bare Mo(110) versus amorphous Si3N4 with 4.3 NH2 and 4.3 NH per nm², initial uptake of bis(ethylbenzene)molybdenum after the inhibitor (dimethylamino)trimethylsilane (100 Pa; a full layer wherever it stays), precursor at 10 Pa
functional: transition-state theory on r²SCAN+rVV10 (no better than guessing on published processes)
remark: this method missed its lab check on sticking probabilities; first steps on ideal surfaces, not a film's selectivity; one patch of a glass that a learned potential made; the slab has a lower form; this approach missed its lab check on selectivity; uptake on Mo(110) is rough; uptake on Si3N4 is rough
log10 of the uptake rate ratio of Mo(110) to Si$_3$N$_4$ at 150 °C: 9.1
log10 of the uptake rate ratio of Mo(110) to Si$_3$N$_4$ at 250 °C: 7.5
log10 of the uptake rate ratio of Mo(110) to Si$_3$N$_4$ at 350 °C: 6.5

AlBr on Al-terminated γ-TiAl(110)
functional: rev-vdW-DF2
ΔE$_{ZPE}$,ads: 0.04 eV
net Bader charge of the adsorbate: -0.35 e
work function shift on adsorption at 1 adsorbate per 1.37 nm²: 0.29 eV
wavenumber of the stiffest harmonic adsorbate mode: 448 cm⁻¹